Relaxed structures from a DFT study of the reaction MoO2F2* → MoOF2* + O* on Mo(110) precovered with 10.7 CO per nm²

They can include metastable forms and reference structures, such as a clean host or a free molecule. Learned potentials proposed many of the starting structures, and made any amorphous part.

A slab (C12Mo64O12), relaxed in rev-vdW-DF2 with the first 32 atoms held:
88
Lattice="10.9074 0 0 -3.6358 10.2836 0 0 0 25" pbc="T T F"
Mo 0 0 6
Mo 2.727 0 6
Mo 5.454 0 6
Mo 8.181 0 6
Mo -0.909 2.571 6
Mo 1.818 2.571 6
Mo 4.545 2.571 6
Mo 7.272 2.571 6
Mo -1.818 5.142 6
Mo 0.909 5.142 6
Mo 3.636 5.142 6
Mo 6.363 5.142 6
Mo -2.727 7.713 6
Mo 0 7.713 6
Mo 2.727 7.713 6
Mo 5.454 7.713 6
Mo 0.909 1.285 8.226
Mo 3.636 1.285 8.226
Mo 6.363 1.285 8.226
Mo 9.089 1.285 8.226
Mo 0 3.856 8.226
Mo 2.727 3.856 8.226
Mo 5.454 3.856 8.226
Mo 8.181 3.856 8.226
Mo -0.909 6.427 8.226
Mo 1.818 6.427 8.226
Mo 4.545 6.427 8.226
Mo 7.272 6.427 8.226
Mo -1.818 8.998 8.226
Mo 0.909 8.998 8.226
Mo 3.636 8.998 8.226
Mo 6.363 8.998 8.226
Mo 3.605 5.123 10.44
Mo 0.002 7.702 10.435
Mo 5.444 7.713 10.387
Mo -0.926 10.259 10.44
Mo 7.261 10.27 10.441
Mo 5.46 0.018 10.48
Mo -0.893 2.573 10.457
Mo 1.816 2.576 10.476
Mo 4.545 2.578 10.46
Mo 7.28 2.553 10.477
Mo -1.802 5.125 10.461
Mo 6.35 5.137 10.502
Mo 0.913 5.156 10.455
Mo 2.748 7.736 10.485
Mo 8.157 7.673 10.451
Mo 4.555 10.28 10.463
Mo 6.409 1.305 12.624
Mo 5.463 3.874 12.639
Mo 7.285 6.476 12.61
Mo 3.687 9.024 12.632
Mo 9.11 1.276 12.704
Mo 0.983 1.382 12.704
Mo 3.692 1.371 12.679
Mo 0.016 3.87 12.714
Mo 2.737 3.903 12.655
Mo 8.196 3.862 12.694
Mo 1.806 6.425 12.701
Mo -0.899 6.469 12.68
Mo 4.558 6.48 12.75
Mo -1.746 9.088 12.684
Mo 0.983 9.077 12.692
Mo 6.423 9.056 12.673
C 3.781 5.307 14.249
C 4.605 2.178 14.304
C 2.063 9.586 14.344
C 7.217 4.5 14.352
C -1.885 7.021 14.369
C 4.96 7.551 14.437
C -0.863 9.783 14.407
C 6.947 9.714 14.535
C 8.397 1.69 14.563
C 1.245 2.174 14.565
C -0.694 4.303 14.575
C 1.09 6.794 14.576
O 3.523 4.915 15.338
O 4.947 2.432 15.402
O 6.86 4.777 15.432
O 2.442 9.799 15.434
O -2.27 7.181 15.462
O 4.99 7.842 15.57
O -0.69 9.966 15.55
O 8.127 1.806 15.685
O 1.427 2.419 15.685
O -0.905 4.422 15.71
O 0.9 6.921 15.712
O 7.112 9.914 15.667
